DFT results

B6N5Sb [Cm] by rev-vdW-DF2 -> avg. NN distance at the Sb site (3 neighbors) 2.453 Å